| formula | symmetry | theory | result |
|---|---|---|---|
| AuIrLa3 | Cmcm | r²SCAN | bandgap calculated with spin–orbit coupling (SOC) 0.00 eV |
| Ba3H2As4O14 | C2/c | r²SCAN shifted to the HSE06 gap | long-wavelength refractive index 1.70; electronic part of the relative permittivity (ε_el) 2.89; real refractive index (589 nm) 1.72; Δn(λ → ∞) 0.033; birefringence at 589 nm 0.034; ν_d 54 |
| ScTi2GaC | P4/mmm | r²SCAN | d_NN(Ti–C) 2.09 Å; d_NN(Sc–C) 2.19 Å; d_NN(Sc–Ga) 2.96 Å |
| Y4CuIn3 | P4/mmm | r²SCAN | stiffness matrix element C11 90.7 GPa; stiffness matrix element C12 48.0 GPa; stiffness matrix element C13 53.8 GPa; stiffness matrix element C33 92.1 GPa; stiffness matrix element C44 47.3 GPa; stiffness matrix element C66 42.8 GPa |